Task: estimate the PBE0-D3(BJ) result for gaseous Ru(hfac)2 (hfac: hexafluoroacetylacetonato).
Answer: molecular dipole 0.01 D, E_HOMO -6.95 eV, calculated HOMO-LUMO energy gap 3.36 eV, zero-point vibrational correction 356.6 kJ mol⁻¹, absolute entropy at 298 K (standard state) 708 J/(mol K) and harmonic vibrational frequency of the most intense IR band 1208 cm-1

Task: estimate the harmonic transition-state theory on rev-vdW-DF2 result for CO2* → CO* + O* on Mo(110) already carrying 5.3 × 10¹⁴ C adatoms/cm² (surface cell area 1.12 nm²) (remark: this method missed its lab check on clean surfaces' barriers; the surface itself rearranges; the layer rearranges into a lower form than its reference; the layer has a lower arrangement that the search missed).
Answer: base-10 logarithm of the per-site reverse rate constant in s⁻¹ at 300 °C and unit coverages -3.1

Task: estimate the ωB97M-V//r2SCAN+rVV10 result for the reaction O-Hf(NEt2)3* + H2O → O-Hf(NEt2)2(OH)* + HNEt2 (co-reactant's ligand exchange; following O-H* + Hf(NEt2)4 → O-Hf(NEt2)3* + HNEt2; the grafted Hf is bonded to one O and one OH of the surface) on SiO2(101) surface (α-cristobalite) bearing 4.9 OH/nm² as single silanols (1.63 nm² surface cell) (remark: r2SCAN+rVV10 missed its lab check on barriers; a barrierless path may exist; a lower path may exist).
Answer: Ea (relative to the adsorbed state) 0.59 eV, ETS − E(separated reactants) -0.15 eV, reverse activation energy from the adsorbed products 0.70 eV and overall barrier height, largest energy difference between any state and a later, higher one, counting desorption 0.80 eV

Task: estimate the LDA result for tetragonal (P42/nmc) ZrO2 with Al on 6.25% of the cation sites and compensating vacancies on 1.56% of the O sites (clamped to the polar phase's (001) plane at -2% biaxial strain, in its own lowest orientation, one quasi-random Zr30Al2O63 cell) (remark: not checked against measurements).
Answer: ⟨ε∞⟩ 5.46

Q: What does r2SCAN with HSE06 band edges give for an antimony-for-aluminum substitution in alpha-alumina (R-3c) (remark: a charge may not be stable; the host's gap may be too narrow)?
A: The (0/-) defect level above the top of the valence band is 6.97 eV, the (0/-) defect level below the bottom of the conduction band is 1.14 eV, the (-/2-) defect level above the top of the valence band is 7.19 eV and the (-/2-) defect level below the bottom of the conduction band is 0.92 eV.

Task: estimate the a collision-limit estimate on ωB97M-V//PBE0-D3(BJ) with Lindemann falloff result for the gas-phase reaction MoO2Cl → MoO2 + Cl (remark: not checked against measurements).
Answer: log₁₀ kub (s⁻¹), upper bound at T = 300 °C and p(N2) = 100 Pa -26.8

Task: estimate the transition-state theory on optB88-vdW//r2SCAN+rVV10 result for the reaction [C4H12NSi]* + Ru(tmm)(CO)3 → [C4H12NSi]Ru(tmm)(CO)2* + CO (Ru(tmm)(CO)3 = tricarbonyl(trimethylenemethane)ruthenium) at a full inhibitor layer of bis(dimethylamino)dimethylsilane (bound by SiMe2(NMe2)2 + H* → SiC4H12N* + C2H7N; 3.1 per nm²) on amorphous Ta2O5 with 4.7 OH per nm² (1.27 nm² cell, gas at 10 Pa) (remark: not checked against measurements; an unconfirmed saddle; one patch of a glass that a learned potential made; the slab has a lower form; with estimated vibrations).
Answer: Arrhenius activation energy Ea with the adsorbed state as initial state, T = 250 °C 1.66 eV, log k (base 10, k in s⁻¹) for the surface reaction from the adsorbed state at 250 °C -3.0, decadic logarithm of the reverse reaction rate constant, k in s⁻¹, at 250 °C 8.2 and base-10 logarithm of the reactive sticking coefficient, 250 °C -16.1

Q: What does HSE06-D3(BJ)//r2SCAN+rVV10 with a ωB97M-V cluster correction give for the etch step (*N)3Si(NH2) + HF(g) + NH3(g) → (*N)3SiF + NH3(g) + NH3(g) (HF replacing NH2, with NH3 as the proton's relay) on NH2/NH-terminated β-Si3N4(10-10) (4.5 NH2/nm², 4.5 NH/nm²) (1.32 nm² surface cell) (remark: not checked against measurements)?
A: The ΔE_ads of the co-adsorbed reactant pair (negative if favorable) is -1.26 eV, the net energy change from isolated reactants to isolated products is -0.93 eV, the reaction energy ΔEr (free reactants to adsorbed products, desorption excluded) is -1.68 eV and the desorption energy E_des of both gas-phase products is 0.75 eV.

Task: estimate the transition-state theory on r2SCAN+rVV10 result for the reaction [C4H9S]* + MoOCl4 → Cl* + [C4H9S]MoOCl3* at a full inhibitor layer of butanethiol (bound by BuSH → C4H9S* + ½ H2; 5.6 per nm²), less one molecule per cell, on clean (100)-oriented TiN surface (A = 1.78 nm², P = 10 Pa) (remark: not checked against measurements; from a constrained structure, not a true saddle; in the adsorbed product the ligand only bridges to the surface; other bonds change too; the adsorbed precursor is ionized, so this holds only at about one per cell; the product can fall back, so it assumes a further step that takes 1 s; the reference layer relaxed to a lower form; the top may be a constrained point on the way into the layer; with estimated vibrations).
Answer: common logarithm of the net per-site reaction rate in s⁻¹ at 250 °C, competition from other reactions ignored 1.3, common logarithm of the net per-site reaction rate in s⁻¹ at 400 °C, competition from other reactions ignored -2.2 and common logarithm of the net per-site reaction rate in s⁻¹ at 550 °C, competition from other reactions ignored -4.4

Q: What does rev-vdW-DF2//r2SCAN+rVV10 give for the reaction Zn* + 2 Cl* + HCOOH(g) → Zn vacancy + ZnCl(HCOO)(g) + HCl(g) at a top Zn atom (originally bonded to 4 Cl) on ZnCl2(100) (δ polymorph) (1.82 nm² surface cell) (remark: r2SCAN+rVV10 missed its lab check on which materials etch)?
A: The overall reaction energy, normalised to the number of atoms removed is 2.71 eV.

Task: estimate the B3LYP-D4/C-PCM result for the second intermediate in the aqueous cleavage of the Si-O bond of Si(OSiH3)2(OCH3)-OSiH3 (a cluster model of SiO2) by water (helped by H3PO4) (3 further explicit waters, etchant at 1 mol/L, associative path; at this point: adduct).
Answer: r(Si–O_leaving) 1.622 Å

Q: What does rev-vdW-DF2 give for the reaction OSiO* → SiO* + O* on Si-terminated tetragonal WSi2(112) (remark: this method missed its lab check; the surface itself rearranges)?
A: The forward activation barrier from the adsorbed reactant is 0.81 eV.